Formula & Symmetry & Case & Method & Remark & Result \\
\hline
amorphous In-Zn mixed oxide with a molar In-to-Zn ratio of 1:5 & - & 12 In atoms, quenched sample no. 4, free of defects & r²SCAN & not checked against measurements; a learned potential made the glass & rms deviation of per-atom initial-state In 1s shifts from their mean 0.16 eV; lowest initial-state In 1s BE shift relative to the site average -0.28 eV; largest upward shift of the In 1s core-level binding energy from its site-averaged value (initial-state model) 0.30 eV \\
the reactant complex of the gas-phase ligand exchange AlH2(CH3) + BH3 → AlH3 + BH2CH3 & - & singlet & PBE0-D3(BJ)//ωB97X-D3(BJ) & not checked against measurements & enthalpy minus the summed enthalpies of the isolated reactants, all at 298 K -187.5 kJ mol⁻¹ \\
a-Al$_{2}$O$_{3}$ with Ru(0001) top and bottom electrodes & - & mean line of the regular Ru atoms inside the electrode in a stack & PBEsol ΔSCF on r2SCAN geometries & one small model of the interface; the stack has a lower, rebuilt form & Ru 3d binding energy relative to gas-phase RuO$_{4}$ (solid referenced to the Fermi level, gas to the vacuum level) -14.58 eV \\
TaN & P-6m2 & free-standing 2.94 nm thick (11-20) film, 20 atomic layers, 300 K, current along [1-100] & RPBE on rescaled r2SCAN geometries & not checked against measurements & ballistic conductance per unit width G/W 2.90 G₀/nm; specific ballistic conductance G$_{b}$/A 0.0759 ×10¹⁵ S/m²; ballistic G/A as a fraction of the bulk value 1.84; σ/σ$_{bulk}$ in the constant relaxation time approximation with τ = τ$_{bulk}$ 1.20; percentage of ballistic conductance carried by majority-spin electrons 62 % \\
α-cristobalite SiO$_{2}$(101) surface with 4.9 single silanol groups per nm² & - & adsorbed product of the step O-Ta(NMe2)4* + NH3 → O-Ta(NH2)(NMe2)3* + HNMe2 (earlier: Ta(NMe2)5 binds at O-H and loses NMe2 as HNMe2), areal coverage of 0.61 per square nanometer & r2SCAN on r2SCAN+rVV10 geometries & the product may have lower forms & ΔVL on adsorption with respect to the adsorbate-free substrate -0.94 eV \\
W–O bond cleavage in WO$_{2}$(OH)-OWO$_{2}$OH (a cluster model of WO$_{3}$) by HF in aqueous solution & - & 2 additional explicit water molecules, 1 M etchant, pathway in which the metal first binds the incoming group & r2SCAN-D4/SMD//B3LYP-D4 & this method missed its lab check; a lower path may exist; rough, as its top isn't a saddle; the metal has fewer neighbors than in many solids, so may react far more easily than its film; the metal may hold too few waters; ωB97M-V's barriers on metals are below measured ones; forms with a further bridge, which can be much lower, were left out & Gibbs energy of activation at 25 °C taken as the largest increase from the reactants or any preceding minimum 47.1 kJ mol⁻¹; log10(k$_{Eyring}$/s⁻¹) per bond at 25 °C with 1 mol/L etchant 4.5 \\
cubic yttrium oxide & No. 206 & substitutional aluminum impurity at the yttrium site (Al$_{\mathrm{Y}}$), charge +1, spin 1/2, on the Y site with 6 O at a mean 2.28 Å, about C1 symmetry, nucleus: O with 4 Y at 2.23 to 2.36 Å, 2.76 Å from the atom with the most spin & HSE & - & ¹⁷O A-tensor eigenvalue of smallest magnitude -1.93 MHz; ¹⁷O A-tensor eigenvalue of intermediate magnitude -2.12 MHz; largest-magnitude principal value of the ¹⁷O hyperfine tensor -36.0 MHz; core correction A$_{1c}$ to the ¹⁷O Fermi-contact hyperfine coupling 9.56 MHz \\
HZO & No. 7 & hydrogen interstitial paired with a substitutional yttrium impurity at the zirconium site (H$_{\mathrm{i}}$–Y$_{\mathrm{Zr}}$), chemically ordered alloy, most stable configuration at every charge state & DD-r2SCAN & not checked against measurements & relaxation volume of the defect with charge 0 7.4 Å3; formation energy sensitivity to equibiaxial tensile strain in the (001) plane for the defect with charge 0, ∂E$_{form}$/∂ε -132 meV/%; formation energy change per unit tensile strain under [100] uniaxial stress, defect charge 0 -38 meV/% \\
3C-SiC & F-43m & Rh on Si's site, 3C polytype, charge -1, spin 1, about Cs symmetry, nucleus: C with 4 Si at 1.88 to 1.90 Å, 4.76 Å from the atom with the most spin, mean of 4 alike, the higher in isotropic coupling's size of 2 such & HSE & the ground state is unsure & isotropic ¹³C hyperfine coupling constant 7.08 MHz; ¹³C anisotropic hyperfine parameter b (A∥ = a + 2b) 0.45 MHz; local spin population from Voronoi analysis 0.009 electrons; N$_{s}$↑ − N$_{s}$↓ in the atom's PAW sphere 0.002 electrons; spin-up minus spin-down p occupation in the atom's PAW sphere 0.004 electrons \\
polar Pca2₁ ZrO$_{2}$ with cation-site fractions of 6.25% Mg and 12.5% Nb & - & fully relaxed, one Zr$_{26}$Nb$_{4}$Mg$_{2}$O$_{64}$ SQS, uniform shift-across (SA) switching path through Pbcm, O passing through the cation planes & DFT-LDA & not checked against measurements & ferroelectric switching energy barrier 129.6 meV per formula unit; energy difference between the reversed and initial states at fixed dopant positions 5.0 meV per formula unit; P$_{s}$ = ΔP/2 along the c axis 67.8 μC/cm² \\
protonolysis reaction SiHCl(OCH$_{3}$)$_{2}$(g) + CH$_{3}$OH(g) → SiH(OCH$_{3}$)$_{3}$(g) + HCl(g) & - & - & PBE0-D3(BJ)//ωB97X-D3(BJ) & - & 298 K reaction enthalpy -2.9 kJ mol⁻¹ \\
the reaction Co(tmeda)(C2H5)Cl* → Co(tmeda)Cl* + C2H5* on Co(0001) & - & tmeda: tetramethylethylenediamine & optB88-vdW//rev-vdW-DF2 & this method puts whole depositions too far uphill; a pose with a barely broken bond is lower & reaction energy for separately adsorbed reactants and products -0.79 eV \\
nickel monoaluminide & No. 221 & random substitution of aluminum by germanium, 25.0 defects per 100 lattice sites, i.e. 50% of the Al sublattice & r2SCAN on PBEsol geometries & - & N(E$_{F}$) 0.31 states/(eV atom) \\
In(OH)F(H$_{2}$O)–OIn(OH)$_{2}$(H$_{2}$O) + H2O (aqueous In–O cleavage, In$_{2}$O$_{3}$ cluster model) & - & hydrolysis in pure water, 3 additional explicit water molecules & ωB97M-V/SMD//B3LYP-D4 & this method missed its lab check; the change with temperature is unreliable; the metal has fewer neighbors than in many solids, so may react far more easily than its film; the metal may hold too few waters; ωB97M-V's barriers on metals are below measured ones; forms with a further bridge, which can be much lower, were left out & Gibbs energy of activation at 80 °C taken as the largest increase from the reactants or any preceding minimum 39.0 kJ mol⁻¹; log10 of the per-bond transition state theory rate in s⁻¹ at 80 °C in pure H2O 7.1; Gibbs energy of activation at 160 °C taken as the largest increase from the reactants or any preceding minimum 40.9 kJ mol⁻¹; log10 of the per-bond transition state theory rate in s⁻¹ at 160 °C in pure H2O 8.0 \\
H-terminated Si$_{0.5}$Ge$_{0.5}$(100)-(2×1) (one H per dimer atom) & - & band of the bend of GeH bonded to Ge and two Si (2 modes per cell) at the reacting site after the step Si-H* + HfCl4 → Si-HfCl3* + HCl, cell area 1.2 nm² & GGA-PBEsol & not checked against measurements; one random arrangement of the alloy; the product may have lower forms & absolute IR intensity A per cell (E-field perpendicular to the surface) 0.4 km/mol \\
reaction Al(CH3)2Cl* → Al(CH3)2* + Cl* on Al-terminated RuAl(100) precovered with 2.5 Me-amd per nm² & - & 1.61 nm² cell, Me-amd: N,N'-dimethylacetamidinate & rev-vdW-DF2 & this method missed its lab check on clean surfaces' barriers; the saddle has no imaginary mode on a rigid slab; the layer rearranges into a higher form than its reference, and a lower one may exist; any barrier to entering the layer is left out & transition-state energy relative to the gas-phase reactant -1.05 eV \\
clean Ni(111) single-crystal surface & - & ordered monolayer of the sulfonic acid C6H6O3S (R-SO3H → RSO3* + ½ H2, R = phenyl), 1-molecule cell, 3.21 molecules/nm² & rev-vdW-DF2 & this kind of calculation missed its lab check & d$_{SAM}$ (top uncoated-surface atom to top adsorbate atom, excl. H) 5.8 angstrom \\
uncovered (110) face of molybdenum & - & Co atom (bonded to 3 C and N, and to 3 Mo of the surface) of intact adsorbed Co(CO)3(NO), areal coverage of 0.89 per square nanometer & RPBE ΔSCF on r2SCAN+rVV10 geometries & not checked against measurements; less sure for a transition metal in a compound & Co 2p3/2 CLS after adding the surface's pre-adsorption work function (ref. Co bonded to N and 3 C in Co(CO)$_{3}$(NO) gas) -3.87 eV \\
F-Si(100) surface (2×1, 1 F on each dimer atom) & - & etch step (*Si)2(*SiF)SiF + H2O(g) → (*Si)2SiF(OH) + *SiHF (H2O breaking the Si-Si dimer bond), 1.18 nm² surface cell & r2SCAN+rVV10 & - & ΔZPE for reactant adsorption 0.08 eV \\
I-adsorbed Ir(100) (θ = 0.9 I/nm², initially adsorbate-free surface) & - & reaction 1/2 I2(g) → I(surface), 1.18 nm² surface cell & rev-vdW-DF2//r2SCAN+rVV10 & r2SCAN+rVV10 missed its lab check & average reaction energy from zero to this coverage -2.43 eV \\
beta-gallium oxide & - & oxygen-site vacancy paired with a substitutional carbon impurity at the oxygen site (V$_{\mathrm{O}}$–C$_{\mathrm{O}}$), 3-fold Ga-coordinated O site (mean distance 1.91 Å) and 4-fold Ga-coordinated O site (mean distance 2.01 Å), total magnetic moment 0 μB for q = 0 and 1 μB for q = -1 & HSE & one charge is never the lowest (negative U); one vibration describes it poorly; such barriers missed their lab check, and real ones can be far lower & classical activation energy for electron capture at charge 0, from the CC diagram 0.54 eV \\
clean AlN(10-10) surface & - & ordered monolayer of the sulfonic acid C12H26O3S (R-SO3H → RSO3* + H*, R = dodecyl, H* on a surface anion), 2-molecule cell, 4.32 molecules/nm² & rev-vdW-DF2 & this kind of calculation missed its lab check; such tilts were far too large & mean polar angle of the tail axes w.r.t. the surface normal 39.5 deg \\
amorphous In-Zn oxide (In:Zn = 2:1) & - & O atom (of a hydroxyl; neighbours Zn at 2.10 Å (which has 4 O), In at 2.15 Å (5 O), In at 2.23 Å (5 O); H at 1.016 and 2.27 Å; 1.02 Å from the defect) at two interstitial H from a split H2 (charge 0; as one H on metal and a hydroxyl; the metals nearest to either H are Zn at 1.8 Å, In at 2.0 Å, Zn at 2.5 Å, In at 2.6 Å and In at 2.6 Å) & HSE06 on r2SCAN geometries & such values missed their lab check; a learned potential made the glass; the sign means little, as η is near 1 & C_Q (e²qQ/h) of ¹⁷O -2.55 MHz; electric-field-gradient (EFG) asymmetry η 0.97 \\
monoclinic HfO2 & P21/c & In on Hf's site next to Sn on Hf's site, charge 0, spin 1/2, about C1 symmetry, nucleus: Sn with 7 O at 2.03 to 2.44 Å, part of the defect, 5.22 Å from the atom with the most spin & HSE & a lower, rearranged state exists; the isotropic part lacks core polarization & A(¹¹⁹Sn) principal value (smallest in magnitude) 2.19 MHz; principal ¹¹⁹Sn hyperfine coupling constant of intermediate magnitude 2.70 MHz; principal ¹¹⁹Sn hyperfine coupling constant of largest magnitude 2.76 MHz \\